Simulation summary

scandium nickel arsenide Sc2NiAs (Amm2), (010) slab, 5.5 Å film | BEEF-vdW | vacuum work function 4.0 eV
(001)-oriented ordered Hf0.8Ti0.2N surface (I4/m), 6.7 Å film | HSE06 (remark: doubtful: it includes the strain energy of another functional's geometry) | surface energy σ 1.5 J/m^2
(100)-oriented C3 Hf1 Si2 surface (Imm2), 6.4 Å film | r2SCAN+D3(BJ) | EA 3.3 eV
clinopyroxene MgGeO3, Ca_Mg center (site 2 of 2), 1 in 8 | optB88-vdW (remark: doubtful: it includes the strain energy of another functional's geometry) | substitutional energy -0.9 eV